* Ba2AuP (space group R3m): PET-OMat-S (machine-learned potential) c44 12.15 GPa, polycrystalline Poisson's ratio ν (Hill average) 0.285, longitudinal wave velocity of the polycrystalline aggregate 2.745 km s⁻¹, transverse elastic wave velocity in the polycrystal 1.505 km s⁻¹, Debye characteristic temperature from elastic data 148.6 K
* Pd2Al (space group P63/mmc): PET-MAD-S 1.6 (machine-learned potential) c44 38.75 GPa, polycrystalline Poisson's ratio ν (Hill average) 0.381, longitudinal wave velocity of the polycrystalline aggregate 4.829 km s⁻¹, transverse elastic wave velocity in the polycrystal 2.115 km s⁻¹, Debye characteristic temperature from elastic data 291.7 K